Computed values

[DFT-HSE06] Rb2MgPa2Te6 (#12): calculated band-gap energy = 2.21 eV
[r2SCAN+rVV10 shifted to the HSE06 gap] CsRbTeSe (P3m1): static index of refraction (electronic only) = 1.99, electronic contribution to the dielectric constant = 3.96, refractive index n (λ = 589 nm) = 2.11, Δn (long-wavelength limit) = 0.407, birefringence Δn at 589 nm = 0.548, direct-transition absorption onset at α = 1 × 10⁴ cm⁻¹ = 3.37 eV
[DFT-r2SCAN] Ni5InTe (P4/mmm): CIELAB lightness = 82, CIELAB red-green coordinate a* = 2, CIELAB b* (+ yellow, − blue) = 11, colour coordinate C* (CIELAB) = 11
[r2SCAN+U] CuMg4O5 (#139): site-projected magnetic moment of Cu = 0.69 μ_B
[r2SCAN+rVV10] Cs3Pa2UAs6 (C2/m): size of the spin moment per uranium atom with spin-orbit interaction included = 1.40 μ_B
[DFT-r2SCAN] Co4Al3Si (#123): C_abs/V of a small sphere in water (400–700 nm) = 17 μm²/μm³, C_abs/V of a small sphere in water (700–1350 nm) = 9.1 μm²/μm³
[DFT-r2SCAN] Tm2Ni2In (#65): thulium 5d density of states at the Fermi energy per eV per thulium atom = 0.44, nickel 3d density of states at the Fermi energy per eV per nickel atom = 0.38, indium 5s density of states at the Fermi energy per eV per indium atom = 0.037, indium 5p density of states at the Fermi energy per eV per indium atom = 0.42
[DFT-r2SCAN] Na4Ce3HoS8 (#166): magnetic moment at the cerium sites with the 4f moments of holmium omitted = 0.99 μ_B
[DFT-r2SCAN] PdCu4Ag (#216): electronic DOS at the Fermi energy = 0.42 per eV per atom
[DFT-r2SCAN] V3Mo2Al (#123): elastic modulus c11 = 348 GPa, elastic modulus c12 = 111 GPa, elastic modulus c13 = 108 GPa, elastic modulus c33 = 264 GPa, elastic modulus c44 = 69.5 GPa, elastic modulus c66 = 88.0 GPa
[DFT-HSE06] PbReO4I (#31): calculated band-gap energy = 3.05 eV
[DFT-r2SCAN] MgAg6Sn (#123): enthalpy of formation = -0.04 eV atom⁻¹
[r2SCAN+U shifted to the HSE06 gap] Fe(BF4)F (#15): n(589 nm) for E ⊥ bc = 1.38, refractive index along the b axis at 589 nm = 1.38, refractive index at 589 nm for light polarized along c = 1.41
[DFT-r2SCAN] Ag5ZnAl6 (#12): R at λ = 450 nm = 72 %, R at λ = 550 nm = 73 %, R at λ = 633 nm = 77 %, R at λ = 650 nm = 77 %
[DFT-r2SCAN] MgRh6Zn (#12): ħω_p (intraband, unscreened) = 4.18 eV, minimum unscreened ħω_p over polarizations = 3.24 eV, energy of the lowest plasmon mode = 22.78 eV, localised surface plasmon Q factor (−ε1/ε2) for 633 nm light = 0.35, solar absorptance of an opaque sample = 30 %, luminous transmittance of a 10 nm thick film = 12 %
[DFT-r2SCAN] CaNiRhSi2 (#119): Bader partial charge averaged over Ca sites = 1.39 e, Bader partial charge averaged over Ni sites = -0.37 e, Bader partial charge averaged over Rh sites = -1.23 e, Bader partial charge averaged over Si sites = 0.10 e